EAM (force field) gives cubic Ni3Au intermetallic (Pm-3m) a Hill-averaged shear modulus GH of 49.67 GPa, a VRH Young's modulus of 133.8 GPa, an elastic tensor component C11 of 182.9 GPa, an elastic tensor component C12 of 127.2 GPa, an elastic tensor component C44 of 73.12 GPa and a VRH Poisson's ratio of 0.347. MACE-MPA-0 (machine-learned potential) gives tetragonal La2PAs (P4/mmm) a Hill-averaged shear modulus GH of 44.65 GPa, a VRH Young's modulus of 109.1 GPa, an elastic tensor component C11 of 122.0 GPa, an elastic tensor component C12 of 50.00 GPa, an elastic tensor component C13 of 23.86 GPa and an elastic tensor component C33 of 148.8 GPa. PET-OMAD-S (machine-learned potential) predicts that tetragonal Ba2ZrO4 (barium zirconium oxide) (I4/mmm) (using the Ba2AlO4 cell parameters) has a Hill-averaged shear modulus GH of 61.96 GPa, a VRH Young's modulus of 169.3 GPa, an elastic tensor component C11 of 431.6 GPa, an elastic tensor component C12 of 123.1 GPa, an elastic tensor component C13 of 127.2 GPa and an elastic tensor component C33 of 306.6 GPa. DFT (PBEsol) predicts that trigonal Na2ZrF6 (sodium zirconium fluoride) (P-31m) has a Hill-averaged shear modulus GH of 23.08 GPa, a VRH Young's modulus of 59.00 GPa, an elastic tensor component C11 of 65.94 GPa, an elastic tensor component C12 of 26.51 GPa and an elastic tensor component C13 of 36.73 GPa.